Simulation summary

At the PBEsol level, a (10-11)-oriented surface of Rh4FeSi2 [R-3m] (6.9 Å thick layer) shows a WF of 4.53 eV.
At the PBEsol level, Sr10TeSSe8 [Cmmm] shows a cell volume per atom of 30.2 Å³ per atom.
According to LDA, Cu3CaSi3GeO12 [R-3] (remark: doubtful) has a mh* (harmonic average over directions) of 7.566 m₀.
At the r2SCAN level, a neutral W-on-Ga antisite in W2GaSi3 [P4mm] (24-atom cell) shows a N(E) within ~0.4 eV of EF of 0.203 states/eV per atom.
According to LDA, a (110)-oriented surface of Rh5Ru4 [I4/mmm] (11.3 Å thick layer) has a WF of 5.48 eV.
According to r2SCAN, a neutral vacant molybdenum site in Mo2NbTiN4 [P-6m2] (32-site supercell) has a N(E) within ~0.4 eV of EF of 0.365 states/eV per atom.
According to HSE06, Pb3PdBa [Fmm2] has a cell volume per atom of 30.0 Å³ per atom.
At the HSE06 level, a (010)-oriented surface of Au2CsP [Cmcm] (14.4 Å thick layer) shows an E_vac − E_CBM of 1.78 eV.
At the HSE06 level, the (100) surface of RhCo5Ni2 [Pmmn] (8.1 Å film) (remark: doubtful: it includes the strain energy of another functional's geometry) shows an E_surf of 1.54 J/m^2.
At the PBEsol level, a neutral yttrium-on-hafnium antisite in HfY2MgO6 [R3] (40-atom supercell, referenced to the pure elements) shows an E_f of 3.36 eV.
According to HSE06, Au2Sr4N [I4/mmm] has a N(E) within ~0.2 eV of EF of 0.369 states/eV per atom.
According to r2SCAN+D4, magnesium incorporated on the aluminum sublattice (next to 2 P and 2 Sb) in Al2Ga6P7Sb [P1] (1/4 substitution) (remark: doubtful) has a theoretical largest gap near EF of 0.481 eV.
At the vdW-DF level, a (110)-oriented surface of L10 RhV (15.3 Å thick layer) shows a N(E) within ~0.2 eV of EF of 1.109 states/eV per atom.
According to PET-OMat-S (machine-learned potential), Cd substituting for In (14-fold site) in ZrTiPd2Cu2In2 [P-4m2] (1 in 8) has an energy of substitution of 0.48 eV.
According to r2SCAN, a neutral Sb vacancy in Ca2Pd3Sb2 [C2/m] (28-atom cell) has a N(E) within ~0.4 eV of EF of 0.374 states/eV per atom.
At the rMGGAC level, a 2D form of h-boron nitride (3 ML) shows an E_vac − E_VBM of 6.19 eV.
At the PET-OMAD-S (machine-learned potential) level, Sr4YTe5 [I4/m] shows a compression modulus of 38 GPa.
At the G0W0+BSE level, Bi2Ge2O7 [C2/m] shows an index of refraction n at a wavelength of 589 nm accounting for electron-hole attraction of 2.219.
At the r2SCAN level, a neutral Pt vacancy in YPt2Al3 [P-3m1] (54-atom cell) shows a mean outward relaxation of the nearest neighbours around the defect of -0.040 angstrom and a maximum host-atom displacement of 0.043 angstrom.
At the HSE06 level, a (001)-oriented surface of HgK2Cl4 [C2/m] (20.6 Å thick layer) shows a mean nearest-neighbour distance of 2.763 angstrom, a film thickness t from the outermost nuclear positions of 18.15 angstrom and a minimum interatomic distance of 2.397 angstrom.
At the PBEsol level, hafnium incorporated on the strontium sublattice in NaCl-type strontium oxide (1/16 substitution) (remark: doubtful) shows a total spin magnetic moment of the cell of 0.444 Bohr magnetons and a maximum local spin moment of 0.010 Bohr magnetons.
According to GFN1-xTB (tight binding), Chevrel-phase TlMo6S8 has a N(E) within ~0.4 eV of EF of 1.013 states/eV per atom.
According to optPBE-vdW, a (11-20)-oriented surface of Al3InP3Sb [R3m] (10.1 Å thick layer) (remark: doubtful: it includes the strain energy of another functional's geometry) has an E_surf of 0.73 J/m^2.
According to r2SCAN+rVV10, La substituting for Sr in BaSrMnO4 [I4mm] (1 in 4) (remark: doubtful: it includes the strain energy of another functional's geometry) has an energy of substitution of -2.05 eV.
According to LDA, a (001)-oriented film of Nb (niobium) (around 14 angstroms thick, outermost niobium swapped out for tantalum) has a N(E) within ~0.2 eV of EF of 1.123 states/eV per atom.
At the PBEsol level, Sn2CdZnAs4 [I-4] shows a volumetric mass density of 5.620 g/cm³, a mean nearest-neighbour distance of 2.521 angstrom, a lattice parameter along the a axis of 5.959 angstrom, a c of 11.89 angstrom, an average distance from Cd to its 4 nearest neighbors of 2.612 angstrom and an average distance from Zn to its 4 nearest neighbors of 2.462 angstrom.
According to PBEsol, a neutral Fe vacancy (site 2 of 2) in Ba2LaFe3O9 [P-3m1] (45-atom cell, from the pure elements) has an E_f of 3.23 eV.
According to vdW-DF-cx, the (11-20) surface of RbFeO6I [P312] (10.1 Å film) has a net magnetization of 0.33 Bohr magnetons per atom.
According to LDA, a (110)-oriented surface of AlYSi [I4_1md] (5.7 Å thick layer) has an E_surf of 1.34 J/m^2.
According to BEEF-vdW, Cr4MoHf [F-43m] has a N(E) within ~0.4 eV of EF of 1.138 states/eV per atom.
According to PBEsol, Ga3AlSb4O16 [C2] has a cell volume per atom of 10.6 Å³ per atom.
According to r2SCAN+rVV10, a neutral vacant zirconium site in NiTi2ZrSi4 [Pm] (32-atom supercell, referenced to the pure elements) has an E_f of 3.28 eV.